First-principles data

DFT (r2SCAN) run on monoclinic zirconia, La_Zr-N_O associate, O site (4 × Zr, 2.15–2.27 Å), q = 0 finished: Bader effective charge of an individual Zr atom at a distance of 5.0 Å from the defect center = 2.64 e
DFT (r2SCAN) run on NbN (niobium nitride) in P-6m2, Zr_Nb finished: partial charge on zirconium from Bader analysis = 1.82 e, magnetic moment on the Zr atom = 0 Bohr magnetons, relaxation volume ΔV_rel = 2.5 Å3, shortest Zr-N interatomic distance = 2.27 Å, shortest Zr-Nb interatomic distance = 2.89 Å
DFT (r2SCAN) run on Mo2C (dimolybdenum carbide) in Pbcn, vacancy-assisted zirconium migration, on the Mo site, paired with a V_Mo, axes a < c < b finished: Bader charge of Zr in the lowest-energy configuration = 1.64 e, magnetic moment of Zr in the lowest-energy state = 0 Bohr magnetons, defect relaxation volume in the ground state = 1.1 Å3, shortest Zr-C distance in the lowest-energy state = 2.19 Å
DFT (r2SCAN) run on added Zr atom in a-HfO2, in the 0 charge state, mean over the most stable site of each cell (remark: a learned potential made the glass; charge or spin leaves the guest in some cells) finished: atoms-in-molecules (AIM) charge on Zr = 1.92 e, spin moment of the whole cell (N↑ − N↓) = 0.0 Bohr magnetons
r²SCAN on r²SCAN+rVV10 geometries run on β-Si3N4 (0001) facet functionalized with NH2 at 6.0/nm² and NH at 6.0/nm², Zr atom (in C6H18N3Zr; bonded to 3 N, and to 2 N of the surface) of the adsorbed product of the step N-Zr(NEtMe)3* + NH3 → N-Zr(NH2)(NEtMe)2* + HNEtMe (earlier: Zr(NEtMe)4 binds at N-H and loses NEtMe as HNEtMe), surface concentration Γ = 0.67 nm⁻² (remark: the product may have lower forms) finished: ground-state Bader charge of Zr = 2.42 e, Bader atomic charge q(Zr) in the core-hole final state, hole charge counted = 2.34 e, Bader electrons gained by the adsorbate upon core-hole creation (overestimates the charge transfer) = 0.36
r²SCAN on r²SCAN+rVV10 geometries run on bare (001) surface of monoclinic HfO2, Zr atom (bonded to 4 Cl, and to 2 O of the surface) of intact adsorbed ZrCl4, surface concentration Γ = 0.95 nm⁻² (remark: the surface is metastable, as it has a lower form; partly dissociated, with a bond stretched by over 18%; a bond of the surface opens) finished: ground-state Bader charge of Zr = 2.48 e, Bader atomic charge q(Zr) in the core-hole final state, hole charge counted = 2.44 e, Bader electrons gained by the adsorbate upon core-hole creation (overestimates the charge transfer) = 0.47